Computed values

| Compound | Case | Functional | Remark | Standard deviation over sites of the formation energy (charge -1) [eV] |
|---|---|---|---|---|
| a-Ga-Zn-O (Ga:Zn = 2:1) containing an Cl_i defect | electron chemical potential at the CBM, ½Cl₂ as the reservoir | DD-PBE0 | a learned potential made the glass; not checked against measurements | 0.50 |